Within r²SCAN, Ba2TiO4 [I4/mmm] is found to have a B_0 of 114 GPa.
Within r²SCAN, Ti₄CuBi₂ [I4/mcm, no. 140] is found to have a modulus of elasticity in shear of 47 GPa and a Young's modulus E of 120 GPa.
BaB2S4 [Cc] was studied in r²SCAN, where its calculated bandgap equals 3.03 eV.
Within r²SCAN+U, β'-Mo₉O₂₆ (remark: the magnetic order is undecided) is found to have a maximum on-site magnetic moment of 0.20 Bohr magnetons, a saturation magnetisation μ_0M_s of 0.00 T and a ferromagnetic stabilization energy relative to the lowest competing magnetic order of 0.0 meV per magnetic atom.
Ba₂MgTeO₆ [Fm3̄m, no. 225] was studied in r²SCAN, where its volume per atom equals 13.5 Å3/atom.
TlCu₂Se₂S [Cmc2₁, no. 36] was studied in r²SCAN, where its mass density equals 6.41 g/cm^3, its formation energy with respect to competing phases equals 18 meV per atom, its cohesive energy (E_coh) equals 3.26 eV/atom and its density of states at the Fermi level equals 0.44 per eV per atom.
Within r²SCAN, ScAsTe [Pnma, no. 62] is found to have an E_form of -1.10 eV/atom.
NiZnAl₄ [I4/mcm, no. 140] was studied in r²SCAN, where its B_0 equals 106 GPa.